First-principles data

[r2SCAN+rVV10] adsorbed SF6 on clean In0.5Ga0.5As(110), coverage 0.69 per nm², reacted: split into SF3 (unbound), F (on In), F (on As) and F (on Ga), 3 S-F bonds opened (remark: this method missed its lab check; the alloy is an ordered stand-in; other products may be lower): energy change on reactive adsorption of the gas-phase molecule (negative if exothermic) = -2.39 eV